Simulation summary

At the rev-vdW-DF2//r2SCAN+rVV10 level, the reaction [C4H9S]* + MoCl5 → Cl* + [C4H9S]MoCl4 at a full inhibitor layer of butanethiol (bound by BuSH + OH* → C4H9S* + H2O; 5.7 per nm²), less one molecule per cell, on wurtzite CoO(0001) with 5.7 bridging OH per nm² (a model of cobalt's native oxide) (1.40 nm² cell) (remark: not checked against measurements; from a constrained structure, not a true saddle; its electronic state is in doubt; the top may be a constrained point on the way into the layer; this method nearly closes the oxide's gap) shows a TS energy relative to separated reactants of 0.48 eV. According to HSE06, C(O)-F(O) in ordered Hf0.5Zr0.5O2 (Pc) (ordered phase of the alloy, minimum-energy defect configuration at each q) (remark: not checked against measurements) has a change in charged-state formation energy at EF = VBM, q = -1, hydrostatic ΔV/V = -1.5% of 147 meV, a change in charged-state formation energy at EF = VBM, q = -1, hydrostatic ΔV/V = +1.5% of -134 meV, a formation energy at -2% (001) biaxial strain relative to the unstrained crystal, charge state -1, Fermi level at the valence band maximum of 207 meV, a formation energy at +2% (001) biaxial strain relative to the unstrained crystal, charge state -1, Fermi level at the valence band maximum of -171 meV, a change in defect formation energy at -1% strain under uniaxial stress along [100], charge state -1, Fermi level at the VBM of -6 meV and a change in defect formation energy at +1% strain under uniaxial stress along [100], charge state -1, Fermi level at the VBM of 9 meV. According to transition-state theory on r2SCAN+rVV10, the reaction [C6H17N2Si]* + RuCp2 → C5H5* + [C6H17N2Si]Ru(C5H5)* (RuCp2 = bis(cyclopentadienyl)ruthenium) at a full inhibitor layer of bis(dimethylamino)dimethylsilane (bound by SiMe2(NMe2)2 → SiC6H17N2* + ½ H2; 1.9 per nm²), less one molecule per cell, on bare (0001) face of ruthenium (10 Pa gas pressure, 1.57 nm² cell) (remark: not checked against measurements; from a constrained structure, not a true saddle; with estimated vibrations) has a log10 of the forward prefactor in s⁻¹ at 250 °C, with the adsorbed state as the initial state of 11.9 and a log10 of the rate constant from the adsorbed state in s⁻¹ at 250 °C of -1.3. According to PBE0-D3(BJ)/SMD//B3LYP-D4, the aqueous cleavage of the Ge-Si bond of Ge(SiH3)(OH)2-SiH3 (a cluster model of SiGe) by HO2⁻ (keeping its O-O bond) (3 further explicit waters, etchant at 1 mol/L, associative path) (remark: this method missed its lab check; the change with temperature is unreliable; ωB97M-V's barriers for Ge and SiGe are far above those from measured etch rates) has a log10 of the Eyring rate constant per bond (s⁻¹) at 80 °C and 1 M etchant of -2.0. According to r2SCAN + spin-orbit coupling, LuNiAl2 (Cmcm) (crystal structure from r2SCAN, cell edges a, c, b in order of increasing length) has a product of bulk resistivity and electron mean free path for current along a, with constant mean free path of 11.6 ×10⁻¹⁶ Ω m², a b-axis ρ₀λ figure of merit in the constant-mean-free-path approximation of 18.5 ×10⁻¹⁶ Ω m², a (ρ₀λ)_c, constant mean free path of 25.9 ×10⁻¹⁶ Ω m² and a constant-mean-free-path ρλ (harmonic mean over the three principal axes) of 16.8 ×10⁻¹⁶ Ω m². At the HSE06-D3(BJ)//r2SCAN+rVV10 level, the etch step *Hf + *OH + HBr(g) → *Hf-Br + H2O(g) (HBr turning OH into H2O) on aminated (001) monoclinic HfO2 covered by 3.8 bridging NH2 and 3.8 bridging OH per square nanometre (1.06 nm² slab cell) (remark: not checked against measurements; a lower path may exist; the surface is metastable, as it has a lower form) shows an Ea from the adsorbed state of 0.10 eV and a TS energy relative to separated reactants of -0.28 eV. According to r2SCAN+rVV10, the reaction O-H* + RuO4 → O-RuO3(OH)* on Cu2O(100) with 5.6 bridging OH per nm² (a model of copper's native oxide) (1.43 nm² cell) (remark: a structure isn't fully relaxed) has a H–O separation at the saddle point for the bond that forms of 0.97 Å, a Ru–O separation at the saddle point for the bond that forms of 2.76 Å, a dTS(O–H) of the bond cleaved in the reaction of 2.43 Å, a lower bound on the magnitude of the imaginary vibrational frequency at the transition state of 155 cm^-1 and a zero-point energy correction to the transition-state energy relative to the separated reactants of -0.03 eV. At the PBEsol on HSE06 geometries level, the model's 125 Si atoms bonded to four Si in the Si in a stack of SiO2 on (111) silicon (model 2) (remark: atoms' shifts narrowly missed their lab check; one small model of the interface; the frozen core made Si's shifts 12% too large in test molecules) shows an average Si 2p binding-energy shift in the initial-state approximation, referenced to the mean of the interior Si atoms of -0.05 eV, a lowest initial-state shift ΔEB of the Si 2p level relative to its mean in the interior of the silicon of -0.62 eV and an upper end of the range of initial-state Si 2p BE shifts from the mean line inside the Si of 0.19 eV. According to rev-vdW-DF2//r2SCAN+rVV10, the reaction SiH3(NiPr2) → C6H16NSi* + H* (by C-H scission; SiH3(NiPr2) = (diisopropylamino)silane) on bare (111) face of copper (in-plane cell area 0.88 nm²) (remark: not checked against measurements) has a ΔE, separated reactants → adsorbed products of 0.14 eV. According to HSE06, interstitial W in CaF2 (Fm-3m) (remark: a lower state may be missing; the guest may have taken a host atom's site; spin-orbit coupling matters here, and is left out; less sure for a partly filled d or f shell; an unsure finite-size correction; the carriers may be the host's own; a charge may not be stable; the host's gap may be too narrow; this method missed its lab check) has a transition level (5+/4+) above Ev of 1.51 eV and a transition level (5+/4+) below Ec of 7.93 eV. At the B2GP-PLYP-D3(BJ)//ωB97X-D3(BJ) level, gaseous SnCl3(OPh) (name: trichloro(phenoxo)tin) (remark: not checked against measurements) shows a first vertical ionization energy of 8.89 eV, an IP_ad of 8.26 eV, a VEA of 1.19 eV, an EA_adiab of 2.45 eV and an E(neutral) − E(anion) at the anion's equilibrium geometry of 3.67 eV. According to RPBE on r2SCAN+rVV10 geometries, one Fe atom on substrate-free monolayer 1H-MoS2 with a Mo-centred vacancy complex that includes all six S neighbours, three from each face (remark: the same calculation in r2SCAN+rVV10 missed its lab check; the empty opening is metastable) has an E_sheet + E_free atom − E_sheet+atom at the most stable site of 5.24 eV and an energy of the most strongly bound site measured from the adatom state on the pristine sheet of -3.67 eV.